{"formula": "PbMgSeTe", "sg": "R3m", "case": "at 2 GPa", "xc": "PBEsol", "lattice constant a [Å]": 4.160, "c-axis lattice parameter [Å]": 20.75, "volumetric mass density [g cm⁻³]": 7.020, "avg. NN distance rNN [Å]": 2.871, "Mg-site bond length averaged over the 6 nearest neighbours [Å]": 2.844}
{"formula": "Bi2SbTe2S", "sg": "P-3m1, trigonal", "xc": "r2SCAN", "lattice constant a [Å]": 4.636, "c-axis lattice parameter [Å]": 9.550, "volumetric mass density [g cm⁻³]": 7.725, "avg. NN distance rNN [Å]": 3.069}
{"formula": "Zn2SSe", "sg": "P3m1, trigonal", "case": "+1.5% equibiaxial strain in (0001)", "xc": "LDA", "lattice constant a [Å]": 3.897, "c-axis lattice parameter [Å]": 6.258, "volumetric mass density [g cm⁻³]": 4.879, "avg. NN distance rNN [Å]": 2.341, "minimum first-shell distance around S [Å]": 2.304, "largest S–ligand distance in the first coordination shell [Å]": 2.351}
{"formula": "cubic perovskite lanthanum iron oxide", "case": "at 6 GPa", "measured": "LaFeO3 (orthorhombic perovskite, Pbnm setting, Pnma) at ambient pressure: density = 6.656 g/cm³ (X-ray density)", "xc": "PBE", "lattice constant a [Å]": 3.819, "volumetric mass density [g cm⁻³]": 7.236, "avg. NN distance rNN [Å]": 2.068, "minimum first-shell distance around Fe [Å]": 1.910, "largest Fe–ligand distance in the first coordination shell [Å]": 1.910, "volume change [%]": -3.810}
{"formula": "Zn5La", "sg": "P6/mmm, hexagonal", "measured": "a = 5.44, c = 4.24 Å (D2d)", "xc": "PBEsol", "lattice constant a [Å]": 5.366, "c-axis lattice parameter [Å]": 4.192, "volumetric mass density [g cm⁻³]": 7.400, "avg. NN distance rNN [Å]": 2.688}
{"formula": "simple cubic elemental bismuth", "sg": "Pm-3m, cubic", "measured": "Bi (A7, R-3m): density = 9.8 g/cm³ (293 K)", "xc": "PBEsol", "lattice constant a [Å]": 3.224, "volumetric mass density [g cm⁻³]": 10.35, "avg. NN distance rNN [Å]": 3.224}
{"formula": "NbTa3O10", "sg": "Pm, monoclinic", "case": "+1% strain applied along the [001] axis", "xc": "PBE", "lattice constant a [Å]": 6.838, "lattice constant b [Å]": 3.883, "c-axis lattice parameter [Å]": 7.813, "volumetric mass density [g cm⁻³]": 6.655, "avg. NN distance rNN [Å]": 1.943, "minimum first-shell distance around O [Å]": 1.870}
{"formula": "GaSc5N6", "sg": "P4/mmm, tetragonal", "case": "+1% equibiaxial strain in (001)", "xc": "PBEsol", "lattice constant a [Å]": 3.178, "c-axis lattice parameter [Å]": 13.20, "volumetric mass density [g cm⁻³]": 4.716, "avg. NN distance rNN [Å]": 2.179, "minimum first-shell distance around N [Å]": 2.126, "largest N–ligand distance in the first coordination shell [Å]": 2.247}